First-principles data

Within MACE-MPA-0 (machine-learned potential), Co3Cu3Sn2 in Pm, #6 (remark: doubtful: it relaxed to a cell whose proportions differ from the given one's by over 8%) is found to have a shear modulus (VRH average) of 39.59 GPa, an E_Hill of 109.2 GPa, a c11 of 252.7 GPa, a c12 of 52.28 GPa, a c13 of 143.6 GPa and a c33 of 164.4 GPa.
Cs3SO4H in P-43m was studied in SevenNet-l3i5 (machine-learned potential), where its shear modulus (VRH average) equals 11.72 GPa, its E_Hill equals 30.02 GPa, its c11 equals 37.83 GPa, its c12 equals 15.36 GPa, its c44 equals 12.05 GPa and its Voigt-Reuss-Hill Poisson ratio ν_VRH equals 0.281.
Within MACE-MPA-0 (machine-learned potential), Rh2SiAs in Pmc21 is found to have a shear modulus (VRH average) of 83.86 GPa, an E_Hill of 217.3 GPa, a Voigt-Reuss-Hill Poisson ratio ν_VRH of 0.295, an aggregate compressional wave velocity V_P of 5.824 km/s, a transverse wave speed c_T in a polycrystalline solid of 3.139 km/s and a Debye temperature from elastic wave velocities of 422.4 K.
Within MACE-MPA-0 (machine-learned potential), K2TaI6 in Fm-3m, #225 is found to have a shear modulus (VRH average) of 5.93 GPa, an E_Hill of 15.18 GPa, a c11 of 17.44 GPa, a c12 of 8.49 GPa, a c44 of 7.16 GPa and a Voigt-Reuss-Hill Poisson ratio ν_VRH of 0.280.